Calculated properties

When As1 P1 Ru1 (P2_12_12_1) is calculated with r2SCAN, the bulk modulus B0 is 180 GPa.
When Sc4AsSe3 (I4/mmm) is calculated with r2SCAN, the bulk modulus B0 is 88 GPa.